Calculated properties

Crystal & Space group & Theory & Remark & Effective mass of electrons [mₑ] \\
\hline
MgCu2SnSe3Te & Cm & r2SCAN & doubtful: the gap is so narrow that the bands may be inverted & 0.06 \\
MgO6Sc2Si & R-3 & PBEsol & - & 1.69 \\
Al2Ga3InN6 & Pmm2 & PBEsol & - & 0.19 \\
O4S3Sc4 & Amm2 & PBEsol & doubtful & 0.29 \\